Calculated properties

Calculations on Ho4In2O9 in Cmc21 with GGA-PBEsol yield a ΔE(f → empty bands) in the Hubbard-I limit of 7.0 eV.
Calculations on Eu2BN2Br in R-3m with GGA-PBEsol yield a ΔE(f → empty bands) in the Hubbard-I limit of 2.0 eV.